Calculated properties

ferroelectric orthorhombic hafnium(IV) oxide, pair made of substitutional C on the O site and substitutional Sc on the Hf site (CO–ScHf), charge 0, spin 1/2, on the O site with 3 Hf at a mean 2.10 Å, about C1 symmetry, nucleus: Hf with 6 O at 2.08 to 2.31 Å and 1 C at 2.35 Å, 2.35 Å from the atom with the most spin by HSE06 (remark: this charge is never the stable one; the electron may be partly the host's own) -> spin-up minus spin-down electron count in the atom's Voronoi cell 0.059 electrons, integrated s spin density inside the atomic PAW sphere 0.003 electrons, net p-electron spin within the atom's projector augmented-wave sphere 0.004 electrons, d contribution to the site's PAW-sphere spin magnetisation 0.044 electrons
bare α-Al2O3(1-102), S atom (in C2H5S; bonded to C, and to Al of the surface; accepting an H bond from O) of reacted EtSH (split into C2H5S (on Al) and H (on O)), coverage 0.82 per nm² by HSE06 ΔSCF on r²SCAN+rVV10 geometries (remark: its lab check passed, but had no case like this; other products may be lower) -> S 2p3/2 binding energy (referenced to the vacuum level of the adsorbate-free surface, calibrated to one measured line) 166.66 eV
Rh in Fm-3m, Os migration by the vacancy mechanism, on Rh's site, paired with a vacancy of Rh by PBEsol on r²SCAN geometries -> m_Os at the TS 0 Bohr magnetons
(001)-oriented polar orthorhombic Hf0.5Zr0.5O2 (space group Pca2_1) between short-circuited oxygen-terminated IrO2(100) electrodes, 8 cation planes thick, ordered alloy, rutile IrO2 strained to fit the film, abrupt single-domain model, polarization counted from cubic fluorite, with 1/2 N added for each outermost cation at its top interface, polarized away from the top interface, planes counted from the interface that the polarization points away from by r²SCAN+rVV10 (remark: not checked against measurements; an electrode reconstructed) -> Fermi-level density of states of cation layer 7 0.0025 per eV per cation, Fermi-level density of states of cation layer 8 0.044 per eV per cation
tetragonal ruthenia in P42/mnm, rutile type, shear system (010)[001], other stress components held at zero by RPBE (remark: past the peak, where the crystal may have given way) -> shear stress (true) at 24.9% applied shear strain 21.3 GPa
bare monoclinic ZrO2(-111), O atom (bonded to 2 H, and to Zr of the surface; donating an H bond to O) of intact adsorbed H2O, coverage 0.75 per nm² by r²SCAN ΔSCF on r²SCAN+rVV10 geometries (remark: not checked against measurements; at best metastable, as a reacted form is lower) -> O 1s core-level shift with respect to O bound to 2 H atoms in gaseous H2O -1.70 eV, O 1s XPS shift due to initial-state effects, relative to O with 2 bonded H neighbors in H2O vapor 1.02 eV, final-state contribution to the O 1s core-level shift relative to O bonded to 2 H in gas-phase H2O -2.72 eV
perovskite cell of 8 PbTiO3 units with 2 of its titanium atoms replaced by zirconium, one stress-free SQS supercell, P4mm symmetry, apc ≤ bpc ≤ cpc by PBEsol on r²SCAN+rVV10 geometries (remark: not checked against measurements; functionals give different forms of the perovskite cell) -> average BEC of Ti along a 5.74 e, mean Born charge of titanium in the b direction 5.74 e, ⟨Z*cc⟩ of Ti 5.04 e, average BEC of O along a -3.19 e, mean Born charge of oxygen in the b direction -3.19 e, ⟨Z*cc⟩ of O -2.83 e
host oxygen atom close to the SiO2/Si(110) interface, 0.6 Å into the amorphous SiO2 from interface 2, total charge +1, reaction: H in a bond of the channel → H on the interface's O by HISS (remark: one path at one site in one model; may include a change elsewhere in the stack; not checked against measurements) -> barrier for the forward reaction 1.55 eV, reverse activation energy 1.43 eV, energy of reaction (final minus initial state) 0.12 eV
O interstitial near the amorphous Al2O3/amorphous InGa3Zn2O8 interface, 1.9 Å into the amorphous InGa3Zn2O8 from interface 1, bonded to 2 Ga + 1 Zn at charge +1, bonded to 1 Ga + 1 In + 1 Zn at charge -2 by HSE06 (remark: one site in one model; the defect moves or rebonds away from this site) -> M_tot (spin) for charge state +1 1 Bohr magnetons, nearest-neighbour distance of the O atom (O–Ga), q = +1 1.849 Å, partial charge of the oxygen atom from intrinsic atomic orbitals, charge state +1 -0.91 e, maximum Hirshfeld spin moment on a single atom (O), charge state +1 0.50 Bohr magnetons
aqueous [Mn(C2H5O7P2)(H2O)4]⁻, octahedral, sextet, ligand bound by 2 phosphoryl O, protonated at alcohol O and phosphoryl O; ligand, in any protonation state: 1-hydroxyethane-1,1-diphosphonate by B3LYP-D4/C-PCM with no outer waters -> r(O–H) for the most positive H 0.971 Å, E_ZPE 506.9 kJ/mol, Mn coordination number 6
gallium mononitride, pair made of substitutional Ca on the Ga site and substitutional S on the N site (CaGa–SN), charge +1, spin 1/2, about Cs symmetry, nucleus: N with 4 Ga at 1.92 to 1.96 Å, 2.86 Å from the atom with the most spin, mean of 2 alike by PBEsol on HSE06 geometries -> isotropic hyperfine parameter A_iso of ¹⁴N 2.33 MHz, dipolar hyperfine coupling T of ¹⁴N (A∥ = A_iso + 2T) 3.25 MHz, ¹⁴N quadrupole coupling constant e²qQ/h 0.24 MHz, spin-up minus spin-down electron count in the atom's Voronoi cell 0.061 electrons
O vacancy near the amorphous HfO2/amorphous SiO2 interface, distance from interface 1 into the amorphous HfO2: 2.7 Å by r²SCAN (remark: one site in one model; includes a wider rearrangement of the stack; a lower structure may be missing; the same calculation in HSE06 missed its lab check) -> thermodynamic charge-state transition energy (+2/+1) measured from the valence band top of amorphous HfO2 3.29 eV
Pca2₁ Hf0.5Zr0.5O2 with Sc on 9.38% and P on 9.38% of the cation sites, relaxed lattice parameters and positions (zero stress), one Hf13Zr13Sc3P3O64 SQS, no configurational averaging by r²SCAN (remark: not checked against measurements) -> direction-averaged optical permittivity 4.63
Si3Ge (space group P-4m2) in which Sb replaces 1.04% of the Si atoms (3.8×10²⁰ cm⁻³), ordered alloy, periodic neutral dopants, 2Si+2Ge neighbor site, undoped r2SCAN lattice parameters, site sym. mm2, w/o SOC by TASK on r²SCAN geometries (remark: not checked against measurements; another form is close in energy, and other methods may prefer it) -> height of the Fermi level above the conduction band bottom for rigid-band doping of the pure crystal to the same free-electron density 0.347 eV, DOS(EF) of the pristine host under equivalent rigid-band electron doping 2.8e+21 per eV per cm³
freestanding (100)-oriented cubic fluorite CeO2 (Fm-3m) film 6 cation layers thick, adsorbate density 3 HF/29 Å² on each face by r²SCAN on r²SCAN+rVV10 geometries (remark: not checked against measurements; some molecules are loosely bound and turn easily; sensitive to the arrangement of H) -> unsigned vacuum potential jump ΔV_vac between opposite faces 0.00 eV
SiF2I2* → SiF2I* + I* on the Si-terminated (10-11) surface of hexagonal MoSi2 by harmonic transition-state theory on optB88-vdW//rev-vdW-DF2 (remark: the same calculation in rev-vdW-DF2 missed its lab check on barriers; the surface itself rearranges) -> log10 of the site-normalized backward rate constant in s⁻¹ at unit coverages, 300 °C -2.7
the gas-phase addition Nb((CH3)3CN)(N(CH3)2)3 + SiH2Cl2 → Nb(SiH2ClNC(CH3)3)(N(CH3)2)3Cl by transition-state theory with Eckart tunneling on PW6B95-D3(BJ)//ωB97X-D3(BJ) (remark: not checked against measurements; a far lower saddle may exist; overstated, as the saddle lies below the reactants; may be far slower at low pressure) -> log₁₀ of the second-order rate constant (cm³ molecule⁻¹ s⁻¹) in the infinite-pressure limit at 100 °C -14.4, log₁₀ of the second-order rate constant (cm³ molecule⁻¹ s⁻¹) in the infinite-pressure limit at 200 °C -14.8, log₁₀ of the second-order rate constant (cm³ molecule⁻¹ s⁻¹) in the infinite-pressure limit at 300 °C -15.0, log₁₀ of the second-order rate constant (cm³ molecule⁻¹ s⁻¹) in the infinite-pressure limit at 400 °C -15.1
low-cristobalite SiO2(101) (single-silanol coverage: 4.9 nm⁻²), band of the skeletal bend at CH bonded to two C and Hf (mixed with the bend of CH bonded to two C and Hf; skeletal bend at Hf bonded to 10 C, Cl and O; the higher in wavenumber of 2 such; 4 modes per cell) at the reacting site before the step O-Hf(C5H5)2Cl* + H2O → O-Hf(C5H5)2(OH)* + HCl (earlier: HfCp2Cl2 binds at O-H and loses Cl as HCl), in-plane cell area of 1.6 nm² by r²SCAN+rVV10 (remark: such values missed their lab check in r2SCAN+rVV10) -> position of the band's lowest-lying mode in the harmonic approximation 858 cm^-1, ω_harm (highest mode of the band) 862 cm^-1
the aqueous oxidation of the Si-Ge bond of SiH2(GeH3)-GeH3 (a cluster model of SiGe) by HOCl, 3 further explicit waters, etchant at 1 mol/L, one-step oxidation by PBE0-D3(BJ)/SMD//B3LYP-D4 (remark: this method missed its lab check; the change with temperature is unreliable; only the oxidant's O transfer was searched, and its Cl transfer may be much faster; ωB97M-V's barriers for Ge and SiGe are far above those from measured etch rates) -> log10 of the Eyring rate constant per bond (s⁻¹) at 80 °C and 1 M etchant -1.7
aqueous [Cd(C2H7NO)2(H2O)2]²⁺ ion, octahedral, singlet, ligand bound by 2 alcohol OH and 2 amine N, protonated at coordinated alcohol O ×2; ligand, in any protonation state: ethanolamine by ωB97M-V/SMD//B3LYP-D4 with 12 explicit outer waters -> net IAO charge on the outer-sphere waters 0.25 e
Cu(100) with one top-layer Cu atom replaced by Zr by rev-vdW-DF2 (remark: this method missed its lab check on pure metals) -> formation energy of substitutional Zr on the Cu site (referenced to the elemental solids) 0.30 eV, segregation energy relative to the equivalent site 5.4 Å below the surface (negative if this site is favored) 0.00 eV
zinc monoselenide, substitutional Re on the Zn site (ReZn) by r²SCAN with HSE06 band edges (remark: spin-orbit coupling matters here, and is left out; less sure for a partly filled d or f shell; a charge may not be stable; an unsure finite-size correction; the host's gap may be too narrow) -> (3+/2+) triple donor level above the valence band 0.12 eV, (3+/2+) triple donor level below the conduction band 2.30 eV
single Fe adatom on TiN(111) with 1 ML of O occupying the sites of the next N layer by rev-vdW-DF2 (remark: the same calculation in r2SCAN+rVV10 missed its lab check on barriers; an idealized termination) -> ΔE_hop, easy direction 0.699 eV
β-Ga2O3 (010) surface without adsorbates, F atom (in F5W; bonded to W, and to Ga of the surface; F-W 2.28 Å, F-surface Ga 1.84 Å) of reacted WF6 (split into F5W (on Ga and O) and F (on Ga)), areal coverage of 0.73 per square nanometer by r²SCAN ΔSCF on r²SCAN+rVV10 geometries (remark: not checked against measurements; the surface is metastable, as it has a lower form; other products may be lower) -> F 1s core-level shift (CLS) from the line of F bound to W in gas-phase WF6 -2.52 eV, initial-state contribution to the F 1s core-level shift relative to F bonded to W in gas-phase WF6 -1.34 eV, final-state component ΔE_final of the F 1s shift from F bonded to W in WF6 gas -1.18 eV
bare Ir(111) surface, band of the Hf-Cl stretch of Cl bonded to Hf and Ir (one mode per cell) at the reacting site after the step HfCl4 → HfCl3* + Cl*, in-plane cell area of 1.0 nm² by PBEsol (remark: such values missed their lab check in r2SCAN+rVV10; the product may have lower forms) -> ω_harm 315 cm^-1
gas-phase dissociative ionization e⁻ + Mg(NHMe)(NEtMe) → Mg(NEtMe) + NHMe⁺ (rearranged) + 2 e⁻ by r²SCAN-D4//ωB97X-D3(BJ) (remark: not checked against measurements) -> reaction threshold energy from thermochemistry at 0 K 9.09 eV
C2H5 adlayer on Al-terminated Ni2Al3(10-11), in-plane cell area 1.21 nm² by optB88-vdW//rev-vdW-DF2 (remark: not checked against measurements) -> average formation energy per adsorbed species at 6.6 per square nanometre, relative to CH4 and H2 in the gas phase 0.82 eV, average formation energy per adsorbed species at 8.3 per square nanometre, relative to CH4 and H2 in the gas phase 1.06 eV
HI* → H* + I* on RhAl(110) (Al/Rh-terminated) with 4.9 I/nm² preadsorbed, in-plane cell area 1.01 nm² by RPBE//rev-vdW-DF2 (remark: not checked against measurements; an adsorbed state may be short-lived) -> ΔE_rxn (species adsorbed separately) -0.77 eV
one Ca atom on substrate-free graphene with a V6 hole (one C6 ring removed) and one F attached to each of its 6 rim atoms by HSE06+rVV10 on r²SCAN+rVV10 geometries (remark: the same calculation in r2SCAN+rVV10 missed its lab check; a lower state that displaces an atom of the sheet isn't counted) -> binding strength at the deepest site, measured from the isolated atom (positive if bound) 1.59 eV, energy of the most strongly bound site measured from the adatom state on the pristine sheet -0.69 eV
hydroxylated (0001) slab of wurtzite ZnO (bridging OH: 5.6 nm⁻²), C atom (in C4H13N2Si; bonded to 3 H and N; one of 4 alike) of the adsorbed product of the step O-H* + SiH(NMe2)3 → O-SiH(NMe2)2* + HNMe2, areal coverage of 0.92 per square nanometer by r²SCAN ΔSCF on r²SCAN+rVV10 geometries (remark: its lab check passed, but had no case like this; the slab has an unscreened polarization field; the slab's own field lowers the top's lines by roughly 0.2 eV against the substrate's; the product may have lower forms) -> C 1s binding energy (referenced to the vacuum level of the adsorbate-free surface, calibrated to one measured line) 289.50 eV
zinc-blende InP in F-43m, Cl on P's site, neutral, Cl relaxed off the site, like an interstitial beside a vacancy by PBEsol (partly with r²SCAN force constants) + T-matrix and Boltzmann transport (remark: the same calculation in r2SCAN missed its lab check; rough, as an atom is too loosely held to be harmonic) -> defect concentration giving ΔκL/κL,0 = −10% at 300 K 6.4e+17 cm⁻³, defect concentration giving ΔκL/κL,0 = −50% at 300 K 1.3e+19 cm⁻³
amorphous InGaZnO_x (In/Ga/Zn molar ratio 2/1/2), H atom (of a hydroxyl; nearest O at 0.970 and 2.46 Å; its O has Zn at 2.07 Å (which has 4 O), In at 2.27 Å (6 O), In at 2.37 Å (6 O)) at interstitial H (charge +1; as a hydroxyl; nearest metals Zn at 2.4 Å, In at 2.7 Å, In at 2.7 Å, In at 2.8 Å and Zn at 2.9 Å) by r²SCAN (remark: such values missed their lab check, which had only other elements; a learned potential made the glass) -> NQCC C_Q for ²H 0.293 MHz, EFG asymmetry parameter η 0.02